First-principles data

LaSb5O12 (R-3m), +1.5% (0001) biaxial strain by PBEsol → strain along the (0001) plane normal -0.964 %
gallium aluminum nitride (Ga5AlN6) (P3m1), +2.4% (0001) biaxial strain by PBEsol → strain along the (0001) plane normal -1.168 %